Calculated properties

With HSEsol, we obtain for tetragonal ZnSn2O3 in P4/nmm, #129 (P = 1 GPa) (remark: doubtful: the step to a band edge, which was taken from another method's bands, may not hold here) a calculated energy gap of 0.00 eV.